r²SCAN predicts that tetragonal AsCu₃Pd₄ in I4/mmm has a lightness in the CIE L*a*b* color space of 83, an a* of -2, a CIELAB b* of 9 and a chroma in the CIE L*a*b* colour space of 9.
r²SCAN predicts that VCrB4 in Immm has a lightness in the CIE L*a*b* color space of 77, an a* of -1, a CIELAB b* of 2 and a chroma in the CIE L*a*b* colour space of 3.
r²SCAN predicts that tetragonal O₅Sc₄ in I4/m has a lightness in the CIE L*a*b* color space of 78, an a* of -4, a CIELAB b* of 61 and a chroma in the CIE L*a*b* colour space of 61.
r²SCAN predicts that trigonal CGeTiV in P3̄m1 has a lightness in the CIE L*a*b* color space of 74, an a* of 3, a CIELAB b* of 0.00 and a chroma in the CIE L*a*b* colour space of 3.
r²SCAN predicts that tetragonal Cu₂SbSc₂ in P4/mbm has a lightness in the CIE L*a*b* color space of 77, an a* of 3, a CIELAB b* of 2 and a chroma in the CIE L*a*b* colour space of 4.
r²SCAN predicts that tetragonal Co₂MnW in P4/mmm has a lightness in the CIE L*a*b* color space of 78, an a* of -2, a CIELAB b* of -3 and a chroma in the CIE L*a*b* colour space of 4.
r2SCAN+rVV10 gives Ag4SbTe4 in C2/m a lightness in the CIE L*a*b* color space of 76, an a* of -3, a CIELAB b* of -6 and a chroma in the CIE L*a*b* colour space of 7.
r²SCAN gives tetragonal CuPd₉Ti₂ in P4/mmm a lightness in the CIE L*a*b* color space of 84, an a* of 1, a CIELAB b* of 0.00 and a chroma in the CIE L*a*b* colour space of 1.